First-principles data

Sc4Rh2Ga in R-3m, (0001) surface, 14.5 Å film
functional: DFT (r2SCAN)
E_surf: 1.10 J/m^2

Ta5Sn, (010) film, about 14 Å thick ({110} on the underlying cubic axes), with Nb for the outermost Ta
functional: DFT (PBEsol)
work function Φ: 4.79 eV

Ti₄SnC₂P in P6̄m2, No. 187
functional: DFT (PBEsol)
mean atomic volume: 13.4 A^3/atom

Ca₂MnI₆ in P3̄1m, No. 162
functional: rVV10
VRH shear modulus G: 8.55 GPa
VRH-averaged elastic modulus E: 22.04 GPa
elastic stiffness constant C11: 36.86 GPa
elastic stiffness constant C12: 11.56 GPa
elastic stiffness constant C13: 9.59 GPa
elastic stiffness constant C33: 24.72 GPa

Sr₂SnO₄ in Cmce, No. 64, tungsten substitutional on tin (W_Sn), site fraction 1/4
functional: AM05
total spin magnetic moment of the cell: 1.945 μB
largest atomic spin magnetic moment: 1.441 μB

MgSbSe₂I in C2/m, No. 12
functional: hybrid DFT (HSE06)
theoretical band gap E_g: 1.93 eV

CuSiO₃ in Pmma, No. 51
functional: rVV10
remark: not the ground state
largest atomic spin magnetic moment: 0.665 μB

W3Mo2GeSi9 in Fmm2, neutral Mo vacancy, 45-atom cell, from the pure elements
functional: r2SCAN+rVV10
E_f: 3.83 eV

MgZrRuRh in F4̄3m, No. 216, iron substitutional on rhodium (Fe_Rh), site fraction 1/8
functional: PBEsol+DMFT
maximum PM-phase persistent d-shell moment: 1.585 μB
largest instantaneous d-shell moment m_inst: 2.169 μB

Sc₂MnRh₃ in P3̄m1, No. 164, (101̄0)-oriented surface, 11.5 Å thin film
functional: hybrid DFT (HSE06)
remark: doubtful: it includes the strain energy of another functional's geometry
E_surf: 2.08 J/m^2

Mn3WO6 in R-3
functional: DFT (r2SCAN)
remark: not the ground state
theoretical largest E_g near the Fermi energy: 1.148 eV
theoretical E_LUMO − E_HOMO: 1.148 eV

VO₂(R), (110)-oriented surface, 6.4 Å thin film
functional: vdW-DF2
magnetic moment: 0.33 μB per atom

ordered In₀.₅Ga₀.₅As in Amm2, No. 38, tin substitutional on arsenic (Sn_As) (next to 1 As and 5 In), site fraction 1/24
functional: optPBE-vdW
remark: doubtful: it includes the strain energy of another functional's geometry
substitutional energy: 0.29 eV

Rb, slab model of the (001) surface, thickness ≈ 11 Å, Cs substituted for the outermost Rb
functional: DFT (PBEsol)
average nearest-neighbor distance ⟨d_NN⟩: 4.954 Å
thickness between the outermost atoms: 8.875 Å
nearest-neighbor distance between a substituted site and the rest of the film: 5.090 Å

Mo4Al3SiGe4 in Imm2
functional: DFT (PBEsol)
density of states within about 0.4 eV of the Fermi energy: 0.522 states/eV per atom
mixing energy relative to MoAlGe and MoSiGe in the I4mm structure: -10.71 meV atom⁻¹

Ce₆CoSn₂ in P6̄2m, No. 189
functional: AM05+SOC
remark: doubtful
magnetic moment: 0.06 μB per atom